Simulation summary

RPBE//rev-vdW-DF2 run on decomposition of surface-bound BBr3 to surface-bound BBr2 and bromine adatom on W(110) (remark: the saddle is mainly another motion than the bond's breaking) finished: forward barrier Ea,fwd, referenced to the adsorbed reactant = 0.12 eV, transition-state energy referenced to the vapour-phase reactant = 0.21 eV
rev-vdW-DF2 run on SiH2Cl* → SiHCl* + H* on the Si-terminated C54-TiSi2(111) surface (remark: this method missed its lab check) finished: forward barrier Ea,fwd, referenced to the adsorbed reactant = 0.21 eV
rev-vdW-DF2 run on decomposition of adsorbed SiH3OH to adsorbed SiH3 and adsorbed OH on the Mo(110) surface (remark: this method missed its lab check; it probably has a faster way to split) finished: forward barrier Ea,fwd, referenced to the adsorbed reactant = 0.61 eV, transition-state energy referenced to the vapour-phase reactant = -1.97 eV
rev-vdW-DF2 run on the reaction C2H6* → C2H5* + H* on N-terminated ε-TaN(10-11) (remark: this method missed its lab check) finished: forward barrier Ea,fwd, referenced to the adsorbed reactant = 0.36 eV, transition-state energy referenced to the vapour-phase reactant = -0.22 eV
optB88-vdW//rev-vdW-DF2 run on dissociation of adsorbed WO into adsorbed W and O on Si-terminated tetragonal WSi2(112) (remark: the same calculation in rev-vdW-DF2 missed its lab check; the saddle has no imaginary mode on a rigid slab; a much lower path may exist) finished: forward barrier Ea,fwd, referenced to the adsorbed reactant = 1.57 eV
optB88-vdW//rev-vdW-DF2 run on MoSi2(10-11) surface reaction SiF3I* → SiF3* + I* (hexagonal crystal structure, Si-terminated slab) (remark: the same calculation in rev-vdW-DF2 missed its lab check) finished: forward barrier Ea,fwd, referenced to the adsorbed reactant = 0.42 eV, transition-state energy referenced to the vapour-phase reactant = -0.03 eV
r2SCAN+rVV10//rev-vdW-DF2 run on reaction AlH2(N(CH3)2)* → AlH2* + N(CH3)2* on Al-terminated θ-CuAl2(001) (remark: the same calculation in rev-vdW-DF2 missed its lab check) finished: forward barrier Ea,fwd, referenced to the adsorbed reactant = 1.11 eV, transition-state energy referenced to the vapour-phase reactant = -1.46 eV
optB88-vdW//rev-vdW-DF2 run on dissociation of adsorbed SiCl into adsorbed Cl and Si on Rh(111) (remark: the same calculation in rev-vdW-DF2 missed its lab check) finished: forward barrier Ea,fwd, referenced to the adsorbed reactant = 0.76 eV